Computed values

At the AM05 level, Ge2Sn in P-3m1 shows a density of states within about 0.2 eV of the Fermi level of 0.149 states/eV per atom. According to EAM (force field), the CoPd (11-20) surface in R-3m (5.4 Å thick film) has a surface energy of 1.91 J/m2. At the PBE+D3 level, N substituting for O (site 3 of 3) in Li3AsO4 in Pmn21 (1 in 16) (remark: doubtful: it includes the strain energy of another functional's geometry) shows a substitution energy of 4.94 eV. According to LDA, the CaSn (010) surface in Cmcm (16.9 Å thick film) has a work function of 2.77 eV.